First-principles data

Calculations on BaPbHgO2Br2 (Cm) with r2SCAN+rVV10 yield an enthalpy of formation of -1.65 eV per atom.
Calculations on Ga₂Ca₃Ge₂ (C2/m, #12) with r²SCAN yield an enthalpy of formation of -0.65 eV per atom.
Calculations on BaNiAs (Pnma) with r2SCAN+rVV10 yield an enthalpy of formation of -0.84 eV per atom.
With r2SCAN+rVV10, we obtain for Ba6Pt2Au (P-31m) an enthalpy of formation of -0.62 eV per atom.